## Ta2O5 (space group Cmmm), uniaxial [001] strain of -2.4%, laterally clamped
PET-OMat-S+D3(BJ) (machine-learned potential) results
ΔE vs. the undeformed cell: 18.77 meV per atom
applied uniaxial stress (σ > 0 for tension): -18.19 GPa

## SiC (space group Imm2), (001)-plane biaxial strain: -4.5%, cell clamped out of plane
DFT (PBEsol) results
ΔE vs. the undeformed cell: 68.98 meV per atom
average of the two in-plane principal stresses (tension taken as positive): -23.81 GPa

## MgZn5O6 (space group P-4m2), uniaxial strain ε = -0.75% along [100]
rigid-ion Morse (force field) results
ΔE vs. the undeformed cell: 0.203 meV per atom
applied uniaxial stress (σ > 0 for tension): -0.757 GPa

## ZrTi3O8 (space group Cm), biaxial ε∥ = +0.8%, (100) plane
DFT (PBE) results
ΔE vs. the undeformed cell: 1.210 meV per atom
average of the two in-plane principal stresses (tension taken as positive): 1.849 GPa

## NiAuSn8 (space group C222), biaxial ε∥ = +2%, (001) plane
DFT (r2SCAN) results
remark: doubtful
ΔE vs. the undeformed cell: 7.216 meV per atom

## Sr2TiSnO6 (space group I4/m), uniaxial strain ε = +0.8% along [100]
MACE-MPA-0 (machine-learned potential) results
ΔE vs. the undeformed cell: 0.542 meV per atom
applied uniaxial stress (σ > 0 for tension): 1.674 GPa

## W2MoGeSi5 (space group Cm), uniaxial strain ε = -2% along [010]
DFT (PBE) results
ΔE vs. the undeformed cell: 7.635 meV per atom
applied uniaxial stress (σ > 0 for tension): -8.783 GPa

## wurtzite InSb, uniaxial strain ε = +0.75% along [1-100]
PET-OMAD-S (machine-learned potential) results
ΔE vs. the undeformed cell: 0.321 meV per atom
applied uniaxial stress (σ > 0 for tension): 0.399 GPa

## FeCoNi (space group P3m1), strained +3.6% in shear between [0001] and [1-100]
PET-OMat-S (machine-learned potential) results
ΔE vs. the undeformed cell: 1.518 meV per atom
τ: 1.161 GPa

## G-phase Zr6Co7Al16, uniaxial strain ε = -0.5% along [001]
EAM (force field) results
ΔE vs. the undeformed cell: 0.043 meV per atom
applied uniaxial stress (σ > 0 for tension): -0.176 GPa

## CdCu3SnSiO8 (space group R3m), biaxial ε∥ = -3%, (0001) plane
PET-OMat-S (machine-learned potential) results
ΔE vs. the undeformed cell: 11.92 meV per atom
average of the two in-plane principal stresses (tension taken as positive): -5.499 GPa

## MgZnO2 (space group Cm), biaxial ε∥ = -0.75%, (001) plane
rigid-ion Morse (force field) results
ΔE vs. the undeformed cell: 0.642 meV per atom
average of the two in-plane principal stresses (tension taken as positive): -1.167 GPa

## YBi2O4Cl (space group P4/mmm), uniaxial strain ε = +2.25% along [001]
revTPSS results
ΔE vs. the undeformed cell: 1.830 meV per atom
applied uniaxial stress (σ > 0 for tension): 1.725 GPa

## TiSnS2Se2 (space group Cm), uniaxial strain ε = -2.4% along [100]
DFT (PBE) results
ΔE vs. the undeformed cell: 2.200 meV per atom
applied uniaxial stress (σ > 0 for tension): -1.138 GPa

## Ta2W2Mo (space group Fmm2), -2.4% uniaxial strain along [001]
EAM (force field) results
ΔE vs. the undeformed cell: 8.697 meV per atom
applied uniaxial stress (σ > 0 for tension): -6.911 GPa

## Hf2TiSiO8 (space group I-4m2), uniaxial strain ε = -2.4% along [110]
PET-OMat-S (machine-learned potential) results
ΔE vs. the undeformed cell: 3.002 meV per atom
applied uniaxial stress (σ > 0 for tension): -3.406 GPa

## K2O6BrCl (space group R3m), +3.6% uniaxial strain along [1-100], other dimensions held
PET-OMAD-S+D3(BJ) (machine-learned potential) results
ΔE vs. the undeformed cell: 2.270 meV per atom
applied uniaxial stress (σ > 0 for tension): 0.939 GPa

## Al2NP (space group P3m1), biaxial ε∥ = +0.5%, (0001) plane
DFT-LDA results
ΔE vs. the undeformed cell: 0.484 meV per atom
average of the two in-plane principal stresses (tension taken as positive): 1.109 GPa

## Ge3Si7 (space group Cm), uniaxial strain ε = -2.4% along [010]
DFT (PBE) results
ΔE vs. the undeformed cell: 5.822 meV per atom
applied uniaxial stress (σ > 0 for tension): -3.684 GPa

## ZnSe, (001)-plane biaxial strain: +1%, cell clamped out of plane
Stillinger-Weber (force field) results
ΔE vs. the undeformed cell: 1.997 meV per atom
average of the two in-plane principal stresses (tension taken as positive): 1.398 GPa

## GaAl3As4 (space group Cm), strained +4.5% in shear between [001] and [010]
GFN1-xTB (tight binding) results
ΔE vs. the undeformed cell: 3.938 meV per atom
τ: 1.259 GPa

## PbBiFeTiO6 (space group Imm2), biaxial ε∥ = +1%, (001) plane
PET-OMat-S (machine-learned potential) results
ΔE vs. the undeformed cell: 1.202 meV per atom
average of the two in-plane principal stresses (tension taken as positive): 1.423 GPa

## WMo (space group Cmmm), biaxial ε∥ = +1%, (100) plane
PET-OMat-S (machine-learned potential) results
ΔE vs. the undeformed cell: 5.031 meV per atom
average of the two in-plane principal stresses (tension taken as positive): 4.980 GPa

## α-WB, uniaxial strain ε = -1.5% along [001]
PET-OMAD-S (machine-learned potential) results
ΔE vs. the undeformed cell: 2.883 meV per atom
applied uniaxial stress (σ > 0 for tension): -6.152 GPa

## α-quartz SiO2 (space group P3221), +3% uniaxial strain along [1-100]
non-SCC DFTB (tight binding) results
ΔE vs. the undeformed cell: 2.210 meV per atom
applied uniaxial stress (σ > 0 for tension): 2.002 GPa

## Cs2AgSbI6 (space group P4/mmm), uniaxial strain ε = -0.75% along [110]
PBE+D3 results
ΔE vs. the undeformed cell: 0.184 meV per atom
applied uniaxial stress (σ > 0 for tension): -0.184 GPa

## Sn2GeSi5 (space group Pm), biaxial ε∥ = +3%, (100) plane
DFT (r2SCAN) results
ΔE vs. the undeformed cell: 21.49 meV per atom
average of the two in-plane principal stresses (tension taken as positive): 4.579 GPa

## Cd2SSe (space group P-6m2), (0001)-plane biaxial strain: +2.4%, cell clamped out of plane
DFT (PBEsol) results
ΔE vs. the undeformed cell: 11.56 meV per atom
average of the two in-plane principal stresses (tension taken as positive): 3.478 GPa

## MoSn2 (space group P6222), +1.6% biaxial strain in the (0001) plane, other dimensions held
SevenNet-l3i5 (machine-learned potential) results
remark: doubtful: it relaxed to a cell whose proportions differ from the given one's by over 8%
ΔE vs. the undeformed cell: 5.893 meV per atom
average of the two in-plane principal stresses (tension taken as positive): 2.787 GPa

## Co3Sn2 (space group R-3m), biaxial ε∥ = +4.5%, (0001) plane
SevenNet-0 (machine-learned potential) results
ΔE vs. the undeformed cell: 29.92 meV per atom
average of the two in-plane principal stresses (tension taken as positive): 6.230 GPa

## In6AlAs7 (space group Cm), +1.6% uniaxial strain along [100]
MACE-MPA-0 (machine-learned potential) results
ΔE vs. the undeformed cell: 0.882 meV per atom
applied uniaxial stress (σ > 0 for tension): 0.624 GPa

## LaAl2Ge2 (space group P-3m1), +1.5% biaxial strain in the (0001) plane
PET-MAD-S 1.6 (machine-learned potential) results
ΔE vs. the undeformed cell: 3.461 meV per atom
average of the two in-plane principal stresses (tension taken as positive): 1.628 GPa